{"formula": "bixbyite In2O3", "sg": "Ia-3", "case": "Mo on In's site next to N on O's site, charge +1, spin 1/2, on the In site with 6 O at a mean 2.19 Å, about C1 symmetry, nucleus: In with 5 O at 2.16 to 2.19 Å and 1 N at 2.40 Å, 3.31 Å from the atom with the most spin", "xc": "HSE06", "remark": "the isotropic part lacks core polarization", "principal ¹¹⁵In hyperfine value (smallest in size) [MHz]": 43.0, "principal ¹¹⁵In hyperfine value (middle in size) [MHz]": 44.8, "principal ¹¹⁵In hyperfine value (largest in size) [MHz]": 45.9}
{"formula": "zincblende indium(III) phosphide", "sg": "F-43m", "case": "P–N defect pair (P_In–N_P), charge +1, spin 1/2, about C3v symmetry, nucleus: In with 4 P at 2.54 to 2.61 Å, 7.05 Å from the atom with the most spin, mean of 3 alike", "xc": "HSE06", "remark": "this charge is never the stable one; the isotropic part lacks core polarization", "principal ¹¹⁵In hyperfine value (smallest in size) [MHz]": 13.7, "principal ¹¹⁵In hyperfine value (middle in size) [MHz]": 14.0, "principal ¹¹⁵In hyperfine value (largest in size) [MHz]": 18.7}